Simulation summary

According to PBEsol, a Ba2Mn3As2O2(1 0 0) slab (I4/mmm, tetragonal) (3.9 Å film) (remark: not the ground state) has an average nearest-neighbor distance ⟨d_NN⟩ of 2.280 angstrom, a geometric slab thickness excluding atomic radii of 3.083 angstrom and a shortest interatomic distance d_min of 1.957 angstrom.
At the HSE12 level, GaAl3As2Sb2 (P-4m2) shows a calculated max. energy gap near E_F of 1.793 eV and a calculated E_gap (HOMO-LUMO) of 1.793 eV.